Calculations on the bimolecular gas-phase abstraction step SiCl₃ + TiF₄ → SiCl₃F + TiF₃ with PW6B95-D3(BJ)//ωB97X-D3(BJ) (remark: the same calculation in ωB97M-V missed its lab check on transition metals' reaction enthalpies) yield a ΔH_rxn at 298 K of -94.6 kJ/mol.
With rev-vdW-DF2//PBE0-D3(BJ), we obtain for the gas-phase reaction H2O2 → 2 OH (remark: not checked against measurements) an enthalpy of reaction at 298 K of 242.7 kJ/mol.
With ωB97M(2)//PBE0-D3(BJ), we obtain for the gas-phase reaction SiI3N(CH3)2 → CH3NCH2 + SiHI3 (remark: not checked against measurements) an enthalpy of reaction at 298 K of 166.6 kJ/mol.
Calculations on the gas-phase reaction Ga(NEt2)3 → GaH(NEt2)2 + EtN=CHMe with ωB97M(2)//PBE0-D3(BJ) (remark: not checked against measurements) yield an enthalpy of reaction at 298 K of 91.6 kJ/mol.